First-principles data

1. (11-20)-oriented Rb3K2AgSb2 surface (R-3m), 9.1-Å-thick slab: DFT (r2SCAN) calculated band gap 0.3 eV
2. SnPt2S2Se4 (C2/m), Pt_Se^0 (next to 3 Pt), 27-atom supercell, referenced to the pure elements: DFT-LDA (remark: doubtful: it includes the strain energy of another functional's geometry) defect formation energy 1.9 eV
3. PdCoGe (P-62m), neutral Co-on-Ge antisite (next to 3 Co, 2 Ge and 6 Pd), 27-atom cell: DFT-LDA (remark: not the ground state) density of states within about 0.4 eV of the Fermi level 1.148 states/eV per atom, spin polarisation near the Fermi level -58.51 %, net spin moment of the cell 12.4 μB, largest spin moment on one atom 1.874 μB
4. TiTa2WN4 (P3m1), Pb_Ta (site 1 of 2), 1/8 substitution: DFT (r2SCAN) substitution energy 7.0 eV
5. BeZn3SeTe3 (Cm): DFT (PBEsol) hole mass (harmonic mean over directions) 0.294 m_e, shear modulus (Hill average) 27.33 GPa, Young's modulus (Hill average) 70.35 GPa, Poisson's ratio (Hill average) 0.287, longitudinal speed of sound in a polycrystal 4.062 km/s, transverse speed of sound in a polycrystal 2.220 km/s
6. Hf3Zr3CN3 (Cm), v_N^0 (site 1 of 3), 30-atom supercell, referenced to the pure elements: PET-MAD-S 1.6 (machine-learned potential) defect formation energy 3.4 eV
7. In6GaB3P4As6 (C2): hybrid DFT (HSE06) (remark: doubtful: it includes the strain energy of another functional's geometry) energy of mixing from In3Ga2P2As3 and In3B2P2As3 in the Imm2 structure 12.55 meV/atom
8. Ag5Al6 (C2/m): EAM (force field) shear modulus (Hill average) 29.43 GPa, Young's modulus (Hill average) 80.35 GPa, Poisson's ratio (Hill average) 0.365, longitudinal speed of sound in a polycrystal 4.675 km/s, transverse speed of sound in a polycrystal 2.155 km/s, elastic Debye temperature 282.7 K
9. Ca6Sn2NF (I4/mmm), Ge_Sn, 1/6 substitution: PET-OMat-S (machine-learned potential) substitution energy 0.5 eV
10. kesterite-type copper zinc germanium sulfide, Ir_Ge, 1/4 substitution: DFT (r2SCAN) (remark: doubtful) net spin moment of the cell 1 μB, largest spin moment on one atom 0.465 μB
11. Eu2GeAs2 (Cmc21): DFT (PBEsol) calculated band gap 0.0 eV
12. Na6MgSn2 (C2/m): DFT (PBEsol) elastic Debye temperature 201.4 K
13. In3GaAl4N6P2 (Cm): DFT (r2SCAN) density 4.793 g/cm³, mean distance to the nearest neighbour 2.026 Å, lattice constant a 11.86 Å, lattice constant b 6.996 Å, lattice constant c 6.769 Å, β of the conventional cell 124.5 °
14. TaCuGe (Pnma): HISS density of states within about 0.4 eV of the Fermi level 0.144 states/eV per atom
15. SnSi3C2Ge2 (P3m1): DFT (PBEsol) volume 17 Å³/atom
16. (100)-oriented AuCu2In4 surface (C2/m), 3.6-Å-thick slab: r²SCAN+SOC surface energy 0.9 J/m2
17. V5Cr4Ni (P4/mmm), (101) surface, 5.7 Å film: hybrid DFT (HSE06) calculated band gap 0.0 eV
18. Au2Sn3 (P63/mmc), (0001) surface, 19.7 Å film: hybrid DFT (HSE06) (remark: doubtful: it includes the strain energy of another functional's geometry) surface energy 0.5 J/m2
19. Hf3Zr3VBi2 (P31m), Ta substituting for Zr, 1 in 9: DFT (PBEsol) substitution energy 1.4 eV
20. Zn2SnSiN4 (Pmn21): r²SCAN+D3(BJ)-ATM volume 12 Å³/atom
21. WTi3C4 (I4/mmm): DFT (r2SCAN) volume 10 Å³/atom
22. (10-10)-oriented 2H-silver aluminate surface, 5.0-Å-thick slab: DFT (r2SCAN) electron affinity 3.7 eV
23. Mg4La2IrCu (Amm2), neutral Mg vacancy (next to 2 Cu, 1 Ir, 5 La and 4 Mg), 24-atom cell, from the pure elements: DFT (PBEsol) defect formation energy 1.6 eV
24. Ta2W3S10 (Cm), 2D slab, 2 monolayers: DFT (r2SCAN) density of states within about 0.2 eV of the Fermi level 0.302 states/eV per atom